{"formula": "C16H20Cl2N4O4", "sg": "C2", "xc": "r2SCAN+rVV10", "average partial charge on carbon by Bader partitioning [e]": 0.32, "average partial charge on hydrogen by Bader partitioning [e]": 0.33, "average partial charge on oxygen by Bader partitioning [e]": -1.20, "average partial charge on nitrogen by Bader partitioning [e]": -1.36, "average partial charge on chlorine by Bader partitioning [e]": -0.75}
{"formula": "Ag3CoY4", "sg": "P4/mmm", "xc": "r2SCAN", "average partial charge on yttrium by Bader partitioning [e]": 1.54, "average partial charge on cobalt by Bader partitioning [e]": -1.59, "average partial charge on silver by Bader partitioning [e]": -1.53}
{"formula": "Bi5Rh2O12", "sg": "C2/m", "xc": "r2SCAN", "average partial charge on bismuth by Bader partitioning [e]": 2.04, "average partial charge on rhodium by Bader partitioning [e]": 1.59, "average partial charge on oxygen by Bader partitioning [e]": -1.11}
{"formula": "GaMnCuO4", "sg": "P4122", "xc": "r2SCAN+U", "average partial charge on copper by Bader partitioning [e]": 0.86, "average partial charge on manganese by Bader partitioning [e]": 1.94, "average partial charge on gallium by Bader partitioning [e]": 1.98, "average partial charge on oxygen by Bader partitioning [e]": -1.20}
{"formula": "Mn2OF3", "sg": "Cmcm", "xc": "r2SCAN+U", "average partial charge on manganese by Bader partitioning [e]": 1.80, "average partial charge on oxygen by Bader partitioning [e]": -1.19, "average partial charge on fluorine by Bader partitioning [e]": -0.80}
{"formula": "Mg13Ga16", "sg": "I-43m", "xc": "r2SCAN", "average partial charge on magnesium by Bader partitioning [e]": 1.45, "average partial charge on gallium by Bader partitioning [e]": -1.18}
{"formula": "Pd5Ca2Sb2", "sg": "P4/mmm", "xc": "r2SCAN", "average partial charge on calcium by Bader partitioning [e]": 1.43, "average partial charge on palladium by Bader partitioning [e]": -0.57, "average partial charge on antimony by Bader partitioning [e]": 0.00}
{"formula": "CrAlMgS4", "sg": "Imma", "xc": "r2SCAN", "average partial charge on magnesium by Bader partitioning [e]": 1.70, "average partial charge on aluminum by Bader partitioning [e]": 2.34, "average partial charge on chromium by Bader partitioning [e]": 1.45, "average partial charge on sulfur by Bader partitioning [e]": -1.37}